With r2SCAN meta-GGA, we obtain for the γ-TiCu (110) surface [#129] (slab: large) an adsorption energy E$_{ads}$ of Cl at the r2SCAN level of -2.515 eV.
With r2SCAN+rVV10, we obtain for the Ba$_2$Ga$_3$Ge (111) surface [#69] a work function φ of 3.09 eV.